Computed values

Calculations on Ru4Pt5Pb (Cmmm) with PBE yield a shear modulus of 73 GPa and a Young's modulus of 196 GPa. Calculations on CeScSi (I4/mmm) with PBE yield a shear modulus of 32 GPa and a Young's modulus of 81 GPa. With r²SCAN, we obtain for the titanium beryllium germanide Ti<sub>6</sub>BeGe<sub>2</sub> (P-62m) a shear modulus of 87 GPa and a Young's modulus of 215 GPa. Calculations on the erbium niobium boride Er<sub>3</sub>Nb<sub>2</sub>B<sub>10</sub> (P6/mmm) (no spin) with PBE yield a shear modulus of 194 GPa and a Young's modulus of 446 GPa. Calculations on the W-Ni-Ir compound WNi<sub>2</sub>Ir (Pmn2<sub>1</sub>) with r²SCAN yield a shear modulus of 115 GPa and a Young's modulus of 306 GPa. With r²SCAN+rVV10, we obtain for the cesium thallium mercury fluoride CsTlHgF<sub>6</sub> (P312) a shear modulus of 5 GPa and a Young's modulus of 15 GPa. With r²SCAN+U, we obtain for double perovskite Sc<sub>2</sub>MnNiO<sub>6</sub> a shear modulus of 95 GPa and a Young's modulus of 246 GPa. With r²SCAN, we obtain for Mg2Ti2NbN5 (I41/a) (no spin) a shear modulus of 180 GPa and a Young's modulus of 433 GPa. With r²SCAN, we obtain for the Ti-Ni-Sn compound Ti<sub>2</sub>Ni<sub>2</sub>Sn (P4/mbm) a shear modulus of 72.6 GPa and a Young's modulus of 189 GPa. Calculations on CdTeO3 (Pnma) with r²SCAN+rVV10 yield a shear modulus of 36.9 GPa and a Young's modulus of 97.2 GPa. Calculations on LuTiTaB6 (P-6m2) with r²SCAN yield a shear modulus of 245.4 GPa and a Young's modulus of 555 GPa. With r²SCAN, we obtain for WCo3B4 (Pm) a shear modulus of 146 GPa and a Young's modulus of 374 GPa. Calculations on L10 IrV (P4/mmm) with PBE yield a shear modulus of 120.3 GPa and a Young's modulus of 315 GPa. With r²SCAN, we obtain for the Rh-Tl-Ga compound Rh<sub>2</sub>TlGa (P6<sub>3</sub>/mmc) a shear modulus of 44 GPa and a Young's modulus of 121 GPa. With r²SCAN, we obtain for the potassium europium oxide KEuO<sub>2</sub> (R-3m) a shear modulus of 45.5 GPa and a Young's modulus of 115 GPa. Calculations on Re2NiIr3 (P-62m) with r²SCAN yield a shear modulus of 156 GPa and a Young's modulus of 410 GPa.